| Crystal | Space group | Method | Bulk modulus [GPa] |
|---|---|---|---|
| Fe2Bi3 | R-3c | DFT (r2SCAN) | 56 |
| Pd3Tl2Se2 | R-3m | DFT (r2SCAN) | 54 |